First-principles data

We ran AM05 on LiCa2AgP2 (space group P-6m2) and found that its calculated band gap is 0.5 eV.

We ran DFT (r2SCAN) on CsScMnCl6 (cesium scandium manganese chloride) (space group P312, No. 149) (same cell size and shape as CsScMnBr6) and found that its largest on-site spin moment is 4.563 μ_B.

We ran DFT (r2SCAN) on GeSiC (space group I-4m2, No. 119) ((001) plane strained biaxially by -1.5%) and found that its calculated band gap is 0.0 eV.

We ran hybrid DFT (HSE06) on the Ir-Co-Ag compound IrCo4Ag (space group P3m1, No. 156) and found that its calculated band gap is 0.0 eV.

When Ti2PtPdGa2 (space group P-6m2) is calculated with SevenNet-l3i5 (machine-learned potential), the elastic constant C44 is 20.98 GPa, the Poisson's ratio from the Hill-averaged bulk and shear moduli is 0.420, the longitudinal wave velocity of the polycrystalline aggregate is 4.493 km s⁻¹, the transverse wave speed c_T in a polycrystalline solid is 1.664 km s⁻¹ and the Debye temperature (elastic) is 225.5 K.

We ran GLLB-SC on NaAg3HfTe4 (sodium silver hafnium telluride) (space group P-43m, No. 215) (+2.4% strain along [001], no Poisson relaxation) and found that its hole eff. mass (directional harmonic avg.) is 0.555 m0.

When CrGe2 (space group P6222) is calculated with AM05 (remark: doubtful: it includes the strain energy of another functional's geometry), the formation energy per atom is 0.0 eV/atom.

We ran DFT (PBEsol) on FeCo2Pd (space group P4/mmm) (on the lattice of FeCo2Ni) and found that its mean magnitude of the group velocity on the Fermi surface is 3.202 10⁵ m/s, its largest on-site spin moment is 2.555 μ_B, its magnetocrystalline anisotropy energy E_MCA (positive favors an easy axis) is -0.014 meV per atom, its K_MCA (> 0 for an easy axis) is -0.218 MJ/m³ and its element-resolved orbital moment for the most magnetic element is 0.044 μ_B.

We ran DFT (r2SCAN) on Fe2Co3Ge (iron cobalt germanide) (space group P-3m1, No. 164) and found that its formation energy per atom is -0.2 eV/atom.

When YSc3In2N6 (yttrium scandium indium nitride) (space group Amm2, No. 38) ((001) plane strained biaxially by -1.2%) is calculated with vdW-DF-cx, the calculated minimum vertical band gap is 0.830 eV.

We ran M08-HX on Mg3Cd3S4Se2 (space group P3m1, No. 156) ((0001) plane strained biaxially by +1.5%) and found that its calculated band gap is 4.6 eV.

We ran DFT (PBEsol) on the Nb-Ir compound NbIr8 (space group I4/mmm, No. 139) and found that its calculated band gap is 0.0 eV.